Computed values

cuprite Cu2O by r²SCAN => mean static relative permittivity εs 9.2, mean polar optical phonon energy 52 meV, mean energy of the phonon modes ⟨Eph⟩ 34 meV [measured: static permittivity = 7.6 (cuprite, at 1 MHz)]